According to SCAN, Sb replacing Sn (SbSn) (next to 6 S) in Sn3PtS7Se (Cm) (1 out of 6) (remark: doubtful: the moment doesn't fit the electron count, so bands are partly filled on this k-mesh) has a net spin magnetization integrated over the cell of 0.556 Bohr magnetons and a maximum site-projected spin moment of 0.084 Bohr magnetons.

According to LDA, Pb replacing Nb (PbNb) in indium orthoniobate (P2/c) (1 out of 4) has a net spin magnetization integrated over the cell of 0.998 Bohr magnetons and a maximum site-projected spin moment of 0.103 Bohr magnetons.